Simulation summary

We ran r²SCAN+rVV10 on trigonal Br6KMgTl in P-31c and found that its EFG Vzz (K) is -0.54 ×10²¹ V/m², its η of the EFG at K is 0.00, its magnitude of e²qQ/h at the K site is 0.783 MHz, its max. NQR freq. (K) is 0.392 MHz, its EFG Vzz (Tl) is 0.26 ×10²¹ V/m² and its η of the EFG at Tl is 0.00.

When Ba4ScWReO12 in R3m is calculated with DFT-r2SCAN, the EFG Vzz (Re) is 6.42 ×10²¹ V/m², the η of the EFG at Re is 0.00, the magnitude of e²qQ/h at the Re site is 301 MHz and the max. NQR freq. (Re) is 90.4 MHz.

We ran DFT-r2SCAN on rhombohedral Ga4HgP4Se in R3m and found that its EFG Vzz (Se) is 20.3 ×10²¹ V/m² and its η of the EFG at Se is 0.00.

We ran DFT-r2SCAN on tetragonal AuMn2NRh in P4/mmm and found that its EFG Vzz (N) is 2.51 ×10²¹ V/m², its η of the EFG at N is 0.00, its magnitude of e²qQ/h at the N site is 1.24 MHz and its max. NQR freq. (N) is 0.932 MHz.